Simulation summary

| Formula | Space group | Theory | Remark | Computed energy gap [eV] |
|---|---|---|---|---|
| ZrNiSi2 | Cmcm | DFT-PBEsol | - | 0.00 |
| Dy₃Se₄ | I4̄3d | hybrid DFT (HSE06) | 4f levels left out | 0.00 |